First-principles data

r2SCAN+rVV10 gives AlN in the flat-layer P6_3/mmc-type hexagonal structure (planarity imposed), with Zn on 4.17% and V on 2.08% of cation sites (relaxed lattice parameters and positions (zero stress), one Al45Zn2VN48 SQS, no configurational averaging) an average Bader charge per Al atom of 2.53 e, an average Bader charge per Zn atom of 1.16 e, an average Bader charge per V atom of 2.03 e and an average Bader charge per N atom of -2.46 e. r2SCAN+rVV10 gives wurtzite-structure AlN containing 8.33 at.% strontium and 8.33 at.% silicon relative to total cations (relaxed lattice parameters and positions (zero stress), one Al40Sr4Si4N48 SQS, no configurational averaging) an average Bader charge per Al atom of 2.49 e, an average Bader charge per Sr atom of 1.40 e, an average Bader charge per Si atom of 3.12 e and an average Bader charge per N atom of -2.45 e. r2SCAN+rVV10 predicts that Al0.67Sc0.33N:B (8.33 cat%), layered hexagonal structure with the layers fixed flat (epitaxially strained to the (0001) plane of the wurtzite phase at -1% biaxial strain, single Al28Sc16B4N48 SQS) has an average Bader charge per Al atom of 2.51 e, an average Bader charge per Sc atom of 1.86 e, an average Bader charge per B atom of 2.26 e and an average Bader charge per N atom of -2.27 e. r2SCAN+rVV10 gives wurtzite Al0.67Sc0.33N with 8.33% Y on the cation sublattice ((0001) epitaxial film, +3% biaxial strain, alloy modeled by one Al28Sc16Y4N48 SQS) an average Bader charge per Al atom of 2.49 e, an average Bader charge per Sc atom of 1.89 e, an average Bader charge per Y atom of 1.97 e and an average Bader charge per N atom of -2.24 e. r2SCAN+rVV10 gives wurtzite AlN with 16.7% Sc on the cation sublattice ((0001) epitaxial film, -1% biaxial strain, alloy modeled by one Al40Sc8N48 SQS) an average Bader charge per Al atom of 2.50 e, an average Bader charge per Sc atom of 1.88 e and an average Bader charge per N atom of -2.39 e. r2SCAN+rVV10 predicts that cubic rocksalt (B1) AlN with zinc and tungsten substituting 25% and 8.33% of the cations, respectively (relaxed lattice parameters and positions (zero stress), one Al32Zn12W4N48 SQS, no configurational averaging) has an average Bader charge per Al atom of 2.54 e, an average Bader charge per Zn atom of 1.21 e, an average Bader charge per W atom of 2.64 e and an average Bader charge per N atom of -2.21 e. r2SCAN+rVV10 predicts that wurtzite AlN with 33.3% Gd on the cation sublattice ((0001) epitaxial film, -3% biaxial strain, alloy modeled by one Al32Gd16N48 SQS) has an average Bader charge per Al atom of 2.48 e, an average Bader charge per Gd atom of 1.84 e and an average Bader charge per N atom of -2.27 e. r2SCAN+rVV10 predicts that ZB AlN containing 4.17% calcium and 4.17% zirconium (cation basis) (relaxed lattice parameters and positions (zero stress), one Al44Ca2Zr2N48 SQS, no configurational averaging) has an average Bader charge per Al atom of 2.49 e, an average Bader charge per Zr atom of 2.27 e, an average Bader charge per Ca atom of 1.40 e and an average Bader charge per N atom of -2.43 e.